compound	symmetry	theory	formation energy from the elements [eV/atom]
Nb3Mo intermetallic	P4/mmm	r2SCAN	-0.07
K2NaBP2	C2/m	HSE06+D3	-0.46
ordered EuCd0.5Zn0.5	P4/mmm	r²SCAN+rVV10	-0.34
L12 MnPd3	Pm-3m	r2SCAN	-0.36
SrLaGa3	Cmcm	r²SCAN+rVV10	-0.68
Ba15SrZr4Ti12O48	R3m	HSE06	-3.28
Hf2TcIn intermetallic	Fm-3m	r²SCAN+rVV10	-0.28
La2O2Se	P-3m1	r2SCAN	-3.40